We ran HSE on Na₂Cu₂F₇ (C2/c) and found that its HSE06 band gap is 0.80 eV. When Mg₂VMoO₆ (R3) is calculated with r²SCAN, the density is 4.65 g/cm^3 and the atomisation energy per atom is 5.65 eV atom⁻¹. When KCuFeSe2 (P21/c) is calculated with r²SCAN, the heat of formation is -0.71 eV atom⁻¹. We ran optB86b-vdW on TlOCl (Pmmn) and found that its cell volume per atom is 21.4 Å³ per atom. We ran r²SCAN on LaYPd₆ (P6₃/mmc) and found that its density is 10.01 g/cm^3, its formation energy with respect to competing phases is 33 meV/atom, its atomisation energy per atom is 4.90 eV atom⁻¹ and its density of states at the Fermi level is 0.37 per eV per atom. We ran GGA-PBE on MgTi(BO₃)₂ (R3̄) and found that its density is 3.35 g/cm^3 and its atomisation energy per atom is 6.47 eV atom⁻¹. When La₂InGa₂ (P4/mbm) is calculated with r²SCAN, the net spin moment is 0.00 μB/atom. When K₆Te₅ (R3m) is calculated with GGA-PBE, the net spin moment is 0.00 μB/atom. When MnCu₄Sn (F4̄3m) is calculated with r²SCAN, the heat of formation is -0.04 eV atom⁻¹. When Cs₂CoBr₄ (Pnma) is calculated with r²SCAN, the heat of formation is -1.51 eV atom⁻¹. When AgSnP₂Se₆ (C2) is calculated with optB86b-vdW, the cell volume per atom is 25.3 Å³ per atom. We ran r²SCAN on Rb₂NbBr₆Cl (Fd3̄m) (spin-paired calculation) and found that its heat of formation is -1.45 eV atom⁻¹.